First-principles data

a-InGaZnO4 cooled at a rate of 270 × 10¹² K/s, O atom (bonded to 1 In and 3 Zn; 3.05 Å from the defect) at interstitial H (charge -1; as H on metal; nearest metals Ga at 1.8 Å, Zn at 1.8 Å, Zn at 2.0 Å, Ga at 2.7 Å and In at 3.5 Å) / HSE06 on r2SCAN geometries (remark: such values missed their lab check; a learned potential made the glass; usually not the lowest form at this charge) / ¹⁷O quadrupole coupling C_Q (eQV_zz/h): 2.36 MHz